formula; space group; functional; magnetic moment per atom [μB per atom]
BaHSI; R3m, #160; r²SCAN+rVV10; 0.0
KNaMg2H3F3; R-3m; r²SCAN+rVV10; 0.0
CsBr2F; P4/mmm, #123; rev-vdW-DF2; 0.0
KLaZr2O6; Cm; DFT-r2SCAN; 0.0
Na4SnSe4; P-421c; r²SCAN+rVV10; 0.0
CsYZnTe3 (cesium yttrium zinc telluride); Cmcm, #63; DFT-r2SCAN; 0.0
Li5Pt4 intermetallic; P-3m1, #164; DFT-PBEsol; 0.0
LiCoAlSi (lithium cobalt aluminum silicide); F-43m, #216; DFT-r2SCAN; 0.0